DFT results

r²SCAN+rVV10 predicts that the band of the bend of NH bonded to two Si (mixed with the antisymmetric Si-N stretch of NH bonded to two Si; 5 modes per cell) at the reacting site after the step N-H* + HfCl4 → N-HfCl3* + HCl on NH2/NH-terminated β-Si3N4(10-10) (4.5 NH2 nm⁻², 4.5 NH nm⁻²) (cell area 1.3 nm²) (remark: not checked against measurements; the product may have lower forms) has an infrared intensity I⊥ (per cell, field perpendicular to the surface plane) of 2.6 km/mol.

rev-vdW-DF2 predicts that the band of the antisymmetric Ge-H stretch of GeH2 bonded to two Ge (one mode per cell) at the reacting site after the step Ge2H6(g) → Ge2H5* + H* (at neighbouring atoms of two dimers in one row (bare Si and bare Ge)) on bare Si(001)-2×1 (cell area 2.4 nm²) (remark: not checked against measurements; the product may have lower forms) has an infrared intensity I⊥ (per cell, field perpendicular to the surface plane) of 3.0 km/mol.

rev-vdW-DF2 gives the band of the bend of OH bonded to two Hf (mixed with the Hf-O stretch of OH bonded to two Hf; the 5th highest in wavenumber of 5 such; 5 modes per cell) at the reacting site after the step O-H* + O-HfCl3* → (O)2HfCl2* + HCl (earlier: HfCl4 binds at O-H and loses Cl as HCl) on amorphous HfO2 slab bearing 6.7 OH per square nanometer of surface (cell area 1.2 nm²) (remark: not checked against measurements; one small patch, and a learned potential made the glass; the product may have lower forms) an infrared intensity I⊥ (per cell, field perpendicular to the surface plane) of 110 km/mol.

DFT-PBEsol gives the band of the symmetric Si-C stretch of CH3 bonded to Si (mixed with the symmetric Si-O stretch of O bonded to two Si; one mode per cell) at the reacting site after the step O-H* + SiMe3(NMe2) → O-SiMe3* + HNMe2 on α-quartz SiO2(0001) covered with geminal silanols at a density of 9.7 nm⁻² (cell area 1.4 nm²) (remark: not checked against measurements; the product may have lower forms; less sure, as it couples to atoms that were held; rough, from few k-points) an in-plane infrared intensity Ix + Iy per cell of 23 km/mol.

DFT-PBEsol predicts that the band of the umbrella of CH3 bonded to three Rh (one mode per cell) at the reacting site after the step InMe3 → InMe2* + Me* on clean Rh(111) surface (cell area 1.0 nm²) (remark: not checked against measurements; the product may have lower forms) has an infrared intensity I⊥ (per cell, field perpendicular to the surface plane) of 9.2 km/mol.

r²SCAN+rVV10 gives the band of the umbrella of CH3 bonded to Si (3 modes per cell) at the reacting site after the step S-H* + SiMe3(NMe2) → S-SiMe3* + HNMe2 on Ge(100)-(2×1) with 0.5 ML SH and 0.5 ML H (one of each on every dimer, SH all on one side of the row) (cell area 1.3 nm²) (remark: not checked against measurements; the product may have lower forms) an infrared intensity I⊥ (per cell, field perpendicular to the surface plane) of 16 km/mol.

r²SCAN+rVV10 predicts that the band of the bend of OH bonded to two Al (mixed with the bend of OH bonded to two Al and Hf; the 3rd highest in wavenumber of 3 such; one mode per cell) at the reacting site before the step O-H* + (O)2HfCl2* → (O)3HfCl* + HCl (earlier: HfCl4 binds at O-H and loses Cl as HCl, then the grafted group loses Cl as HCl to another O-H) on hydroxylated α-Al2O3(0001) surface with 15.3 bridging OH groups per nm² (cell area 1.4 nm²) (remark: not checked against measurements) has an infrared intensity I⊥ (per cell, field perpendicular to the surface plane) of 1.8 km/mol.

DFT-PBEsol gives the band of the antisymmetric Zn-O stretch of O bonded to two Zn and Zr (one mode per cell) at the reacting site before the step O-ZrCl3* + H2O → O-ZrCl2(OH)* + HCl (earlier: ZrCl4 binds at O-H and loses Cl as HCl) on amorphous InGaZnO4 slab bearing 6.9 OH per square nanometer of surface (cell area 1.2 nm²) (remark: not checked against measurements; one small patch, and a learned potential made the glass; other bonds also changed, which the equation doesn't show; less sure, as it couples to atoms that were held; rough, from few k-points) an in-plane infrared intensity Ix + Iy per cell of 70 km/mol.

DFT-PBEsol predicts that the band of the bend of CH bonded to two C and two Mo (the 7th highest in wavenumber of 7 such; 3 modes per cell) at the reacting site before the step C5H5* → C5H4* + H* (earlier: Cp is adsorbed alone) on bare Mo(110) (1.1 nm² cell) (remark: not checked against measurements) has an infrared intensity I⊥ (per cell, field perpendicular to the surface plane) of 6.1 km/mol.

r²SCAN+rVV10 predicts that the band of the O-H stretch of weakly hydrogen-bonded OH bonded to three La (one mode per cell) at the reacting site after the step O-H* + O-HfCl3* → (O)2HfCl2* + HCl (earlier: HfCl4 binds at O-H and loses Cl as HCl) on (0001)-oriented hexagonal La2O3 with a hydroxylated surface (OH coverage: 10.0 nm⁻²) (cell area 1.2 nm²) (remark: not checked against measurements; one of several forms of this termination; the product may have lower forms) has an infrared intensity I⊥ (per cell, field perpendicular to the surface plane) of 19 km/mol.

r²SCAN+rVV10 gives the band of the skeletal bend at CH bonded to two C and Ru (the lower in wavenumber of 2 such; 2 modes per cell) at the reacting site after the step RuCp2 → Ru(C5H5)* + C5H5* on clean Ta(110) surface (cell area 1.2 nm²) (remark: not checked against measurements; the product may have lower forms) an infrared intensity I⊥ (per cell, field perpendicular to the surface plane) of 0.0 km/mol.

r²SCAN+rVV10 predicts that the band of the C-C stretch of CH3 bonded to C (mixed with the N-C stretch of CH2 bonded to C and N; rock of CH3 bonded to C; the lower in wavenumber of 2 such; 3 modes per cell) at the reacting site after the step N-H* + Hf(NEtMe)4 → N-Hf(NEtMe)3* + HNEtMe on AlN(10-10) with NH2 and H coadsorbed one per site on all first-layer Al and N atoms respectively (cell area 0.9 nm²) (remark: not checked against measurements; noisy force constants; the product may have lower forms) has an infrared intensity I⊥ (per cell, field perpendicular to the surface plane) of 2.5 km/mol.

rev-vdW-DF2 predicts that the band of the torsion of CH3 bonded to C (mixed with the rock of CH3 bonded to C; one mode per cell) at the reacting site after the step Ru(dmbd)(CO)3 → Ru(dmbd)(CO)2* + CO* (dmbd = 2,3-dimethylbutadiene) on clean Al(111) surface (cell area 1.1 nm²) (remark: not checked against measurements; the product may have lower forms) has an infrared intensity I⊥ (per cell, field perpendicular to the surface plane) of 0.3 km/mol.

DFT-PBEsol gives the band of the rock of CH3 bonded to Si (the higher in wavenumber of 2 such; 3 modes per cell) at the reacting site after the step SiMe3(NMe2) → SiMe3* + NMe2* on clean Cu(110) surface (cell area 1.1 nm²) (remark: not checked against measurements; the product may have lower forms) an infrared intensity I⊥ (per cell, field perpendicular to the surface plane) of 55 km/mol.

DFT-PBEsol gives the band of the O-H stretch of hydrogen-bonded OH bonded to Si (3 modes per cell) at the reacting site before the step O-H* + SiMe3(NMe2) → O-SiMe3* + HNMe2 on (0001)-oriented SiC (4H polytype) with one OH bonded to each uppermost silicon atom (cell area 1.0 nm²) (remark: not checked against measurements; an idealized termination) an infrared intensity I⊥ (per cell, field perpendicular to the surface plane) of 27 km/mol.

rev-vdW-DF2 predicts that the band of the Si-O stretch of OH bonded to Si (mixed with the bend of OH bonded to Si; motion of the slab's own bonds; the higher in wavenumber of 2 such; 2 modes per cell) at the reacting site before the step O-H* + SiMe3(NMe2) → O-SiMe3* + HNMe2 on Si0.5Ge0.5(100) with OH at each dimer's Si site and H at its Ge site, arranged on alternate sides of the dimer row (cell area 1.2 nm²) (remark: not checked against measurements; one random arrangement of the alloy) has an infrared intensity I⊥ (per cell, field perpendicular to the surface plane) of 8.3 km/mol.